1. IrNb3S6 (space group #182): DFT (r2SCAN) formation enthalpy -1.12 eV per atom
2. CoAlBO4 (space group Imma): r2SCAN+U formation enthalpy -2.29 eV per atom
3. CaGeF6 (space group #74): DFT (r2SCAN) formation enthalpy -3.19 eV per atom
4. Fr2KYCl6 (space group #87): r2SCAN+rVV10 formation enthalpy -2.53 eV per atom
5. MnAlC2 (space group #194), NM calculation: DFT (r2SCAN) formation enthalpy 0.32 eV per atom
6. NaFe(PO4)(OH) (space group #2): r2SCAN+U formation enthalpy -2.09 eV per atom
7. CsTiVF6 (space group #216): DFT (r2SCAN) formation enthalpy -3.28 eV per atom
8. RbH2PO4 (space group #14): DFT (r2SCAN) formation enthalpy -1.46 eV per atom; vs experiment: RbH2PO4 (I-42d): formation enthalpy = -1569.7 kJ/mol (298 K)
9. LiCa2P (space group #194): DFT-PBE formation enthalpy -0.72 eV per atom
10. Li7ZnB2 (space group #174): DFT-PBE formation enthalpy -0.06 eV per atom
11. TaNbSi (space group #62): DFT-PBE formation enthalpy -0.58 eV per atom
12. K2TlInTe4 (space group #82): hybrid DFT (HSE06) formation enthalpy -0.69 eV per atom
13. Te2Se (space group #5): r2SCAN+rVV10 formation enthalpy -0.02 eV per atom
14. MgRhIn (space group #47): DFT-PBE formation enthalpy -0.42 eV per atom
15. InAlF4 (space group Ama2): DFT-PBE formation enthalpy -2.85 eV per atom
16. Hf3N2 (space group #164): r2SCAN+rVV10 formation enthalpy -1.58 eV per atom